compound, symmetry, functional, result
"CsF(110)/InAs(110) junction, lattice match 3", -, r²SCAN+rVV10 with HSE06 band edges, Ev(CsF) - Ev(InAs) -4.74 eV; Ec(CsF) - Ec(InAs) 2.32 eV
SiSe₂(110)/MgAs₄(101) junction, -, r²SCAN+rVV10 with HSE06 band edges, Ev(SiSe₂) - Ev(MgAs₄) -1.45 eV; Ec(SiSe₂) - Ec(MgAs₄) -0.196 eV
"tetragonal ZrO₂(001)/BeSe(100) junction, lattice match 2", -, r²SCAN+rVV10 with HSE06 band edges, Ev(ZrO₂) - Ev(BeSe) -3.56 eV; Ec(ZrO₂) - Ec(BeSe) -1.20 eV
NbP, P-6m2, r2SCAN meta-GGA, average volume per atom 16.0 A^3/atom